Calculated properties

With r²SCAN on HSE06 geometries, we obtain for the Sc_Hf-Ti_Hf associate in ordered Hf0.5Zr0.5O2 (space group Pc) (polar orthorhombic phase, Hf and Zr in alternate (001) planes, charge 0, spin 1/2, about C1 symmetry, nucleus: Hf with 7 O at 2.02 to 2.41 Å, 4.68 Å from the atom with the most spin) (remark: hardly checked against measurements for such a metal; a lower, rearranged state exists; the isotropic part lacks core polarization) an isotropic ¹⁷⁷Hf hyperfine coupling a of 0.02 MHz and an axial ¹⁷⁷Hf hyperfine coupling b (A∥ = a + 2b) of 0.96 MHz.

With DD-PBE0 on HSE06 geometries, we obtain for the In_Hf-Si_Hf associate in monoclinic HfO2 (charge 0, spin 1/2, about C1 symmetry, nucleus: Hf with 7 O at 2.05 to 2.23 Å, 3.1 Å from the atom with the most spin) (remark: a lower, rearranged state exists; the isotropic part lacks core polarization) an isotropic ¹⁷⁷Hf hyperfine coupling a of -8.66 MHz and an axial ¹⁷⁷Hf hyperfine coupling b (A∥ = a + 2b) of -0.42 MHz.